First-principles data

When Ba on Hf's site next to interstitial H in monoclinic HfO2 (P21/c) (net spin 1 μB at charge 0 and 0 μB at charge -1, in a metastable form at charge -1) is calculated with HSE (remark: one charge is never the lowest (negative U); the host also self-traps holes; from an extrapolated curve; such barriers missed their lab check, and real ones can be far lower), the classical h⁺ capture barrier (CCD curve crossing, q_initial = -1) is 0.01 eV. We ran HISS on B on C's site next to Mg on Si's site in 4H-SiC (P63mc) (on the quasi-cubic site of C and the quasi-cubic site of Si, net spin 2 μB at charge +1 and 1 μB at charge 0, in a metastable form at charge 0) (remark: one charge is never the lowest (negative U); from an extrapolated curve; such barriers missed their lab check, and real ones can be far lower) and found that its E_b,n (classical, CC diagram, q = +1 before capture) is 0.23 eV. When Bi on Ga's site in β-Ga2O3 (C2/m) (on the Ga site with 6 O neighbours at a mean 2.00 Å, net spin 1 μB at charge +1 and 0 μB at charge 0) is calculated with HISS (remark: the host also self-traps holes; such barriers missed their lab check, and real ones can be far lower), the classical h⁺ capture barrier (CCD curve crossing, q_initial = 0) is 0.71 eV and the Marcus activation energy for hole capture by the defect in charge state 0 is 0.52 eV. We ran r²SCAN on silver at an interstitial site in sapphire (aluminum oxide) (net spin 1 μB at charge 0 and 0 μB at charge -1, in a metastable form at charge 0) (remark: one charge is never the lowest (negative U); one vibration describes it poorly; such barriers missed their lab check, and real ones can be far lower) and found that its E_b,n (classical, CC diagram, q = 0 before capture) is 0.00 eV, its E_b (Marcus), electron capture, q = 0 is 0.00 eV and its Marcus activation energy for hole capture by the defect in charge state -1 is 2.15 eV. We ran HISS on titanium replacing gallium in gallium antimonide (net spin 1 μB at charge 0 and 2 μB at charge -1) (remark: from an extrapolated curve; such barriers missed their lab check, and real ones can be far lower) and found that its classical h⁺ capture barrier (CCD curve crossing, q_initial = -1) is 0.49 eV. We ran HISS on Al on Ti's site in anatase TiO2 (I41/amd) (net spin 1 μB at charge 0 and 0 μB at charge -1) (remark: the same atoms are lower as another defect; the carrier changes its orbital on the way; such barriers missed their lab check, and real ones can be far lower) and found that its E_b,n (classical, CC diagram, q = 0 before capture) is 0.29 eV and its E_b (Marcus), electron capture, q = 0 is 0.32 eV. When strontium replacing zirconium in monoclinic zirconium dioxide (P21/c) (net spin 1 μB at charge -1 and 0 μB at charge -2) is calculated with HISS (remark: one charge is never the lowest (negative U); the host also self-traps holes; from an extrapolated curve; such barriers missed their lab check, and real ones can be far lower), the classical h⁺ capture barrier (CCD curve crossing, q_initial = -2) is 0.00 eV. We ran HISS on P on Si's site next to P on Si's site in α-quartz SiO2 (P3221) (net spin 1 μB at charge -1 and 0 μB at charge -2, in a metastable form at charge -2) (remark: one charge is never the lowest (negative U); it has rearranged away from the named sites; one vibration describes it poorly; such barriers missed their lab check, and real ones can be far lower) and found that its E_b,n (classical, CC diagram, q = -1 before capture) is 0.16 eV, its E_b (Marcus), electron capture, q = -1 is 0.07 eV and its Marcus activation energy for hole capture by the defect in charge state -2 is 2.06 eV. When an oxygen vacancy in C-type scandia (net spin 1 μB at charge +1 and 0 μB at charge 0) is calculated with HISS (remark: such barriers missed their lab check, and real ones can be far lower), the E_b,n (classical, CC diagram, q = +1 before capture) is 0.24 eV and the E_b (Marcus), electron capture, q = +1 is 0.20 eV. We ran HSE on hydrogen at an interstitial site in magnesia (net spin 0 μB at charge +1 and 1 μB at charge 0) (remark: one charge is never the lowest (negative U); one vibration describes it poorly; from an extrapolated curve; such barriers missed their lab check, and real ones can be far lower) and found that its E_b,n (classical, CC diagram, q = +1 before capture) is 0.51 eV and its E_b (Marcus), electron capture, q = +1 is 0.38 eV. We ran HISS on an oxygen–gallium defect pair (O(i)–Ga(Zn)) in IGZO (P2/m) (with its cations ordered, net spin 0 μB at charge +1 and 1 μB at charge 0, in a metastable form at charge +1) (remark: a lower electronic state was found; one charge is never the lowest (negative U); the pair isn't bound at some charges; one vibration describes it poorly; such barriers missed their lab check, and real ones can be far lower) and found that its classical h⁺ capture barrier (CCD curve crossing, q_initial = 0) is 0.07 eV. We ran r²SCAN on a hydrogen–carbon defect pair (H(i)–C(O)) in c-indium(III) oxide (net spin 1 μB at charge 0 and 0 μB at charge -1) (remark: one charge is never the lowest (negative U); the carrier changes its orbital on the way; the host also self-traps holes; from an extrapolated curve; such barriers missed their lab check, and real ones can be far lower) and found that its classical h⁺ capture barrier (CCD curve crossing, q_initial = -1) is 0.41 eV. When Y on Zr's site next to a vacancy of O in HfZrO4 (Pc) (on the O site with 1 Hf + 2 Zr neighbours at a mean 2.11 Å, net spin 0 μB at charge -1 and 1 μB at charge -2, in a metastable form at charge -1) is calculated with DD-r2SCAN (remark: one charge is never the lowest (negative U); the pair isn't bound at some charges; such barriers missed their lab check, and real ones can be far lower), the E_b,n (classical, CC diagram, q = -1 before capture) is 0.01 eV and the E_b (Marcus), electron capture, q = -1 is 0.02 eV. When Mo on Ga's site in zinc-blende GaP (F-43m) (net spin 1 μB at charge 0 and 0 μB at charge -1) is calculated with DD-r2SCAN (remark: such barriers missed their lab check, and real ones can be far lower), the E_b,n (classical, CC diagram, q = 0 before capture) is 1.81 eV and the E_b (Marcus), electron capture, q = 0 is 1.79 eV. We ran r²SCAN on lead replacing zinc in sphalerite (zinc sulphide) (net spin 0 μB at charge +2 and 1 μB at charge +1) (remark: such barriers missed their lab check, and real ones can be far lower) and found that its E_b,n (classical, CC diagram, q = +2 before capture) is 1.83 eV, its classical h⁺ capture barrier (CCD curve crossing, q_initial = +1) is 0.06 eV and its Marcus activation energy for hole capture by the defect in charge state +1 is 0.06 eV. When a tin–manganese defect pair (Sn(Ga)–Mn(Ga)) in gallium(III) nitride (net spin 4 μB at charge +1 and 5 μB at charge 0) is calculated with HISS (remark: such barriers missed their lab check, and real ones can be far lower), the E_b,n (classical, CC diagram, q = +1 before capture) is 1.11 eV, the E_b (Marcus), electron capture, q = +1 is 1.32 eV, the classical h⁺ capture barrier (CCD curve crossing, q_initial = 0) is 0.17 eV and the Marcus activation energy for hole capture by the defect in charge state 0 is 0.09 eV.